First-principles data

[GGA-PBEsol] ZrNb₃CN₃ [P3m1] (remark: without LO-TO splitting): top zone-centre optical mode = 702 cm^-1
[GGA-PBEsol] Ag₂Au₂AsF [Fdd2] (remark: without LO-TO splitting): top zone-centre optical mode = 263 cm^-1
[PET-OMAD-S (machine-learned potential)] Sc₃Hf₂N₄ [C2/m] (remark: without LO-TO splitting): top zone-centre optical mode = 577 cm^-1
[MACE-MPA-0 (machine-learned potential)] MoNiB₂ [Pnma] (remark: without LO-TO splitting): top zone-centre optical mode = 762 cm^-1
[GGA-PBEsol] CaRuP [P4/nmm] (remark: without LO-TO splitting): top zone-centre optical mode = 343 cm^-1
[GGA-PBEsol] Pt2PdIn4 [R-3m] (remark: without LO-TO splitting): top zone-centre optical mode = 174 cm^-1
[GGA-PBEsol] CaMnRuGe₂ [I-4m2] (remark: without LO-TO splitting): top zone-centre optical mode = 277 cm^-1
[GGA-PBEsol] BaAu₂InSn [P4/nmm] (remark: without LO-TO splitting): top zone-centre optical mode = 152 cm^-1
[MACE-MPA-0 (machine-learned potential)] Cr₂RhN [R3m] (remark: without LO-TO splitting): top zone-centre optical mode = 438 cm^-1
[MACE-MPA-0 (machine-learned potential)] Sc5HfN4 [C2/m] (remark: without LO-TO splitting): top zone-centre optical mode = 501 cm^-1
[GGA-PBEsol] ZrTa2Ir2Ga2 [R-3m] (remark: without LO-TO splitting): top zone-centre optical mode = 229 cm^-1
[GGA-PBEsol] InNiBi [F-43m] (remark: without LO-TO splitting): top zone-centre optical mode = 145 cm^-1
[GGA-PBEsol] YMnGe [P4/nmm] (remark: without LO-TO splitting): top zone-centre optical mode = 266 cm^-1
[PET-OMat-S (machine-learned potential)] La5Ag4Al [P4/mmm] (remark: without LO-TO splitting): top zone-centre optical mode = 195 cm^-1
[PET-OMAD-S (machine-learned potential)] RhPt₄ [R-3m] (remark: without LO-TO splitting): top zone-centre optical mode = 212 cm^-1
[MACE-MPA-0 (machine-learned potential)] Mg₂LaZn₂Sn₂ [R-3m] (remark: without LO-TO splitting): top zone-centre optical mode = 233 cm^-1
[SevenNet-l3i5 (machine-learned potential)] Mn₈Si [I4/mmm] (remark: without LO-TO splitting): top zone-centre optical mode = 324 cm^-1
[PET-OMat-S (machine-learned potential)] BaAuGa2 [R-3m] (remark: without LO-TO splitting): top zone-centre optical mode = 147 cm^-1
[SevenNet-0 (machine-learned potential)] RuBiAs [P2₁/c] (remark: without LO-TO splitting): top zone-centre optical mode = 241 cm^-1
[MACE-MPA-0 (machine-learned potential)] NiAuSnSb [P3m1] (remark: without LO-TO splitting): top zone-centre optical mode = 191 cm^-1
[PET-OMat-S (machine-learned potential)] HfPtPd₂ [I4/mmm] (remark: without LO-TO splitting): top zone-centre optical mode = 182 cm^-1
[GGA-PBEsol] CoPtCu4 [P-3m1] (remark: without LO-TO splitting): top zone-centre optical mode = 274 cm^-1
[MACE-MPA-0 (machine-learned potential)] Mg2CuAl [P4mm] (remark: without LO-TO splitting): top zone-centre optical mode = 238 cm^-1
[rVV10] Zr₃S₅Te [P31m] (remark: without LO-TO splitting): top zone-centre optical mode = 300 cm^-1
[GGA-PBEsol] Mg₂Rh₂Al [P4/mbm] (remark: without LO-TO splitting): top zone-centre optical mode = 379 cm^-1
[MACE-MPA-0 (machine-learned potential)] Ti₂Se₃ [R-3c] (remark: without LO-TO splitting): top zone-centre optical mode = 201 cm^-1
[SevenNet-0 (machine-learned potential)] Ag₄CuIn₃ [P3m1] (remark: without LO-TO splitting): top zone-centre optical mode = 179 cm^-1
[GGA-PBEsol] Au3In3BiSb2 [P3m1] (remark: without LO-TO splitting): top zone-centre optical mode = 128 cm^-1
[PET-OMat-S (machine-learned potential)] Zr3FeN [Cmcm] (remark: without LO-TO splitting): top zone-centre optical mode = 456 cm^-1
[GGA-PBEsol] Ru5Ni3 [P3m1] (remark: without LO-TO splitting): top zone-centre optical mode = 289 cm^-1
[MACE-MPA-0 (machine-learned potential)] TaRuCo [P6₃/mmc] (remark: without LO-TO splitting): top zone-centre optical mode = 231 cm^-1
[MACE-MPA-0 (machine-learned potential)] Ca₃Cu₄Ga₄ [I-43m] (remark: without LO-TO splitting): top zone-centre optical mode = 274 cm^-1